Calculated properties

Task: estimate the hybrid DFT (HSE06) result for an N vacancy complexed with F near the interface of coherently strained Al0.25Ga0.75N on GaN(0001) (1.6 Å into the Al0.25Ga0.75N from interface 2, the N face, (000-1), of GaN against Al0.25Ga0.75N) (remark: one site in one model; this method missed its lab check).
Answer: +2/0 CTL relative to the GaN VBM 2.55 eV

Q: What does HISS give for a gallium dangling bond back-bonded to three N atoms with an Br atom added, near the interface of SiO2 on the polar faces of GaN (0.7 Å into the GaN from interface 1, the Ga face, (0001), of GaN against SiO2) (remark: one site in one model; a lower structure may be missing; the passivant also bonds to other atoms; the passivant doesn't stay bonded at the defect; the defect moves or rebonds away from this site; the same calculation in HSE06 missed its lab check)?
A: The +2/0 CTL relative to the GaN VBM is 0.95 eV.

Q: What does hybrid DFT (HSE06) give for an interstitial O atom near the interface of HfO2 with GaN(0001) (1.0 Å into the amorphous HfO2 from interface 1, the Ga face, (0001), of GaN against HfO2, bonded to 2 Ga + 1 N at charge +2, bonded to 1 Ga + 2 Hf at charge -2) (remark: one site in one model; a metastable level; the defect moves or rebonds away from this site; its depth differs with its charge; this method missed its lab check)?
A: The +1/0 CTL relative to the GaN VBM is 0.47 eV, the trap level (+1/0) below EC of GaN is 2.74 eV, the (+1/0) charge transition level above the a-HfO2 VBM is 1.47 eV and the depth of the (+1/0) defect level below the conduction band edge of amorphous HfO2 is 4.09 eV.

Q: What does TASK give for a Si dangling bond (backed by three N) with added SH near the interface of Si3N4 on the polar faces of GaN (5.1 Å into the amorphous Si3N4 from interface 2, the N face, (000-1), of GaN against Si3N4) (remark: one site in one model; a metastable level in HSE06; a lower structure may be missing; the defect moves or rebonds away from this site; the carrier is trapped on other atoms nearby; the same calculation in HSE06 missed its lab check)?
A: The +1/0 CTL relative to the GaN VBM is 0.54 eV.

Task: estimate the TASK result for V_O defect in the interface region of Al2SiO5 on GaN(0001) (5.0 Å into the amorphous Al2SiO5 from interface 1, the Ga face, (0001), of GaN against Al2SiO5, at a site bonded to 2 Al + 1 Si) (remark: one site in one model; not converged with the cell's size; a lower structure may be missing; the same calculation in HSE06 missed its lab check).
Answer: +2/0 CTL relative to the GaN VBM 2.32 eV

Q: What does HISS give for V_N defect in the interface region of Al2O3 on GaN(0001) (0.9 Å into the GaN from interface 2, the N face, (000-1), of GaN against Al2O3) (remark: one site in one model; the same calculation in HSE06 missed its lab check)?
A: The +1/0 CTL relative to the GaN VBM is 3.89 eV.

Task: estimate the HISS result for an Al vacancy near the interface of pseudomorphic Al0.5Ga0.5N on GaN(0001) (3.5 Å into the Al0.5Ga0.5N from interface 2, the N face, (000-1), of GaN against Al0.5Ga0.5N, at a site bonded to 4 N) (remark: one site in one model; a metastable level in HSE06; a broken-symmetry spin state; the same calculation in HSE06 missed its lab check).
Answer: +1/0 CTL relative to the GaN VBM 1.27 eV